Simulation summary

## tungsten diarsenide (#12)
PBEsol results
V/N: 16.7 Å³/atom

## KSc₄O₂N₃ (#166)
r²SCAN+rVV10 results
shear modulus of elasticity: 111 GPa
E-modulus: 272 GPa